## KScF4 (P4/mmm)
r2SCAN results
enthalpy of formation: -3.81 eV atom⁻¹

## triclinic PbFe4SbO8 (P1)
r2SCAN results
enthalpy of formation: -1.33 eV atom⁻¹

## monoclinic SiHIF2 (P21)
r2SCAN+D4 results
enthalpy of formation: -1.78 eV atom⁻¹

## hexagonal actinium bromide (P63/m)
r2SCAN+rVV10 results
enthalpy of formation: -2.40 eV atom⁻¹

## monoclinic Na2ZrGeSe4 (C2/c)
r2SCAN+rVV10 results
enthalpy of formation: -1.21 eV atom⁻¹

## Zn2(NH2)N (C2)
r2SCAN results
enthalpy of formation: -0.14 eV atom⁻¹

## HfInB (P-3m1)
r2SCAN results
enthalpy of formation: -0.58 eV atom⁻¹

## orthorhombic MoBeP (Pnma)
r2SCAN results
enthalpy of formation: -0.35 eV atom⁻¹

## orthorhombic NaCuCl3 (Pnma)
r2SCAN results
enthalpy of formation: -1.26 eV atom⁻¹

## orthorhombic Na2TiCl4 (Pbam)
r2SCAN+U results
enthalpy of formation: -1.99 eV atom⁻¹

## MoIr3 (P63/mmc)
PBE results
enthalpy of formation: -0.34 eV atom⁻¹

## triclinic SrMn2O4 (P-1)
r2SCAN+U+rVV10 results
enthalpy of formation: -2.39 eV atom⁻¹

## monoclinic CsFeVO4 (C2)
r2SCAN+U results
enthalpy of formation: -2.16 eV atom⁻¹

## tetragonal Ba2CuRuO6 (I4/mmm)
r2SCAN results
enthalpy of formation: -1.86 eV atom⁻¹

## tetragonal Li2Mg2Mn3As4 (I-42m)
r2SCAN+rVV10 results
enthalpy of formation: -0.64 eV atom⁻¹

## tetragonal LiNi2F5 (I41/amd)
r2SCAN+U results
enthalpy of formation: -2.43 eV atom⁻¹